Computed values

Q: What does HSE06 give for a (1 0 0)-oriented surface of potassium cuprate(III) in No. 63 (slab thickness = 8.9 Å)?
A: The mean nearest-neighbour distance is 2.007 angstrom, the film thickness measured between the outermost atomic centers is 6.719 angstrom and the smallest interatomic separation is 1.806 angstrom.

Q: What does HSE06 give for a neutral Sn-on-Ni antisite (site 1 of 3) in Sr2Ni4SnSb3 in P-4m2 (30-atom cell)?
A: The DOS within ~0.4 eV of E$_F$ is 0.377 states/eV per atom.